DFT results

α-cristobalite SiO2(101) with 4.9 single silanols per nm², band of the C-H stretch of CH bonded to two C and O (one mode per cell) at the reacting site after the step O-SiMe3* + AlMe2(OiPr) → O-AlMe(OiPr)* + SiMe4 (earlier: SiMe3(NMe2) binds at O-H and loses NMe2 as HNMe2), 1.6 nm² cell by rev-vdW-DF2 (remark: the product may have lower forms) => average length of the stretching bonds 1.111 Å